At the r²SCAN+rVV10 level, the (021) surface plane of As4Te4 [P21/c] shows a γ_surf of 0.21 J/m^2.
At the r²SCAN level, the (100) surface plane of SnAl2Te [I-42d] shows a γ_surf of 0.58 J/m^2.
At the r²SCAN level, the (101) surface of CuGaTeS [I212121] shows a γ_surf of 0.34 J/m^2.
According to r²SCAN, the (100) surface plane of Al11Sr8TlO24Se2 [P-4] (remark: may be polar) has a γ_surf of 1.12 J/m^2.
According to r²SCAN, the (103) surface plane of PtRe2Ti3 [P4/mmm] has a γ_surf of 2.74 J/m^2.
At the r²SCAN level, the (100) surface plane of Y2Ba2O5 [C2/m] shows a γ_surf of 0.57 J/m^2.
At the r²SCAN+rVV10 level, the (311) surface plane of columbite Ta2CdO6 shows a γ_surf of 1.29 J/m^2.
According to r²SCAN, the (110) surface plane of Al2RhLi [Fm-3m] has a γ_surf of 1.43 J/m^2.
According to r²SCAN+rVV10, the (101) surface plane of In2ZnSe4 [I-4] has a γ_surf of 0.68 J/m^2.
According to r²SCAN+U, the (10-17) surface plane of FeBi2NaO6 [R3] has a γ_surf of 0.69 J/m^2.
At the r²SCAN level, the (10-12) surface plane of dhcp La shows a γ_surf of 0.76 J/m^2.
According to r²SCAN, the (110) surface plane of Rh7Ta [Fm-3m] has a γ_surf of 2.63 J/m^2.